- Sc3C2 in P-3m1, at 15 GPa: rev-vdW-DF2 density of states within about 0.2 eV of the Fermi energy 0.329 states/eV per atom
- rhombohedral HfInTe₂ (hafnium indium telluride) in R3̄m, #166: OFR2 density of states within about 0.2 eV of the Fermi energy 0.547 states/eV per atom, ⟨v_F⟩ 5.069 10⁵ m/s
- trigonal Ba-Zn compound Ba₂Zn₃ in P3̄m1, #164: GGA-PBEsol density of states within about 0.2 eV of the Fermi energy 0.853 states/eV per atom, G_VRH 11.31 GPa, polycrystalline Young's modulus (Hill) 29.17 GPa, C11 65.70 GPa, C12 19.46 GPa, C13 5.33 GPa
- tetragonal TaO (tantalum oxide) in P4/nmm, #129: MS2 density of states within about 0.2 eV of the Fermi energy 0.631 states/eV per atom, ⟨v_F⟩ 3.865 10⁵ m/s
- tetragonal LaScAs (lanthanum scandium arsenide) in P4/nmm, #129, on the lattice of SrScAs: LAK density of states within about 0.2 eV of the Fermi energy 1.287 states/eV per atom
- orthorhombic Ta₃Ge₄Si₂ in C222, #21: GGA-PBEsol density of states within about 0.2 eV of the Fermi energy 0.355 states/eV per atom, G_VRH 127.3 GPa, polycrystalline Young's modulus (Hill) 307.6 GPa, Poisson's ratio (Hill) 0.208, isotropic aggregate V_P 5.675 km/s, aggregate shear-wave velocity V_S 3.445 km/s
- tetragonal Sr₂CaAlN₃ (strontium calcium aluminum nitride) in P4/mmm, #123: GGA-PBEsol density of states within about 0.2 eV of the Fermi energy 0.167 states/eV per atom
- VWPt6 in P-6m2: vdW-DF density of states within about 0.2 eV of the Fermi energy 0.683 states/eV per atom
- rhombohedral SiSn in R3̄m, #166, +1% uniaxial strain along [0001]: LAK density of states within about 0.2 eV of the Fermi energy 0.166 states/eV per atom, ⟨v_F⟩ 4.470 10⁵ m/s
- ZrNi5 in Cmmm: SCAN density of states within about 0.2 eV of the Fermi energy 1.006 states/eV per atom
- tetragonal Ca-Mg-Ga compound CaMgGa₃ in I4̄m2, #119, on the lattice of CaZnGa3: r²SCAN density of states within about 0.2 eV of the Fermi energy 0.213 states/eV per atom
- rhombohedral Sr₂AuSb (strontium gold antimonide) in R3̄m, #166, on the lattice of Sr2AuAs: GGA-PBEsol density of states within about 0.2 eV of the Fermi energy 0.270 states/eV per atom, ⟨v_F⟩ 2.470 10⁵ m/s
- orthorhombic Ta-Pt compound TaPt in Cmcm, #63, +3% biaxial strain in the (010) plane: GGA-PBEsol density of states within about 0.2 eV of the Fermi energy 0.872 states/eV per atom, ⟨v_F⟩ 3.366 10⁵ m/s, E_strained − E_unstrained 32.98 meV/atom, average in-plane stress (σ_xx + σ_yy)/2 (tensile > 0) 10.22 GPa
- cubic V-Pt compound VPt₃ in Pm3̄m, #221, +2% uniaxial strain along [111], other dimensions held: r2SCAN+SOC density of states within about 0.2 eV of the Fermi energy 0.937 states/eV per atom, highest spin moment of any atom 1.702 Bohr magnetons, maximum absolute local orbital moment 0.049 Bohr magnetons; vs experiment: unstrained VPt3 (phase not stated): ordered moment = 1 μB (for V, 1.7 K, atomically ordered)
- tetragonal Nb-Ta compound NbTa₄ in I4/mmm, #139: GGA-PBEsol density of states within about 0.2 eV of the Fermi energy 1.339 states/eV per atom, G_VRH 60.51 GPa, polycrystalline Young's modulus (Hill) 165.1 GPa, C11 282.1 GPa, C12 159.8 GPa, C13 165.5 GPa
- tetragonal La-Cu-In compound LaCu₄In₂ in I4/mmm, #139, on the lattice of LaPd4In2: HSE density of states within about 0.2 eV of the Fermi energy 0.292 states/eV per atom